DFT results

Crystal; Space group; System; Functional; Remark; Result
orthorhombic B5P4Sb; #44; -; DFT-LDA; -; E_form -0.2 eV atom⁻¹
orthorhombic InAuNiPd; #47; (001) biaxial strain, ε∥ = -3%, ε⊥ = 0; HSE03; -; lowest optical-branch frequency at the BZ center (negative for an imaginary mode) 101.0 cm^-1
rhombohedral Ga7N3Sb4; #146; -; hybrid DFT (HSE06); -; E_form 0.0 eV atom⁻¹
monoclinic AgLi2PSeS3; #8; -; SevenNet-0 (machine-learned potential); -; E_form -0.7 eV atom⁻¹
hexagonal GaNb2; #189; same cell size and shape as Nb2Si; r²SCAN+SOC; -; theoretical band gap Eg 0.0 eV
hexagonal ZrHfCSb; #187; -; optB86b-vdW; -; V/N 18 Å³ per atom
trigonal SnCSi; #156; -; hybrid DFT (HSE06); -; E_form 0.7 eV atom⁻¹
HfRhCuSi2; I-4m2; -; DFT (PBEsol); -; E_form -0.7 eV atom⁻¹
orthorhombic ordered Sn0.5Ge2.5Pb; #35; -; hybrid DFT (HSE06); -; E_form 0.2 eV atom⁻¹
CuAgGa2Br8; C2; -; r²SCAN+D4; -; total (electronic + ionic) dielectric constant 5
B4P2AsSb; Pmm2; at 5 GPa; AM05; -; theoretical lowest direct band-gap energy E_dir 0.730 eV
rhombohedral cesium dichlorobromide; #166; -; DFT-LDA; doubtful: it includes the strain energy of another functional's geometry; E_form -1.4 eV atom⁻¹
tetragonal TiGeO4; #119; -; DFT (PBEsol); without LO-TO splitting; highest Γ-point phonon frequency 743 cm^-1
monoclinic InAg3Sr2; #8; -; r²SCAN+D3(BJ); -; V/N 26 Å³ per atom
rhombohedral Mg3Ba2Ge; #166; -; hybrid DFT (HSE06); -; "electronic density of states near the Fermi level (within about 0.2 eV) 0.536 states/eV per atom; Hill-averaged shear modulus GH 17.38 GPa; polycrystalline Young's modulus (Hill) 43.38 GPa; elastic stiffness coefficient c11 53.81 GPa; elastic stiffness coefficient c12 20.79 GPa; elastic stiffness coefficient c13 15.53 GPa"
ScTaAg; P4/nmm; -; SCAN; -; electronic density of states near the Fermi level (within about 0.2 eV) 0.728 states/eV per atom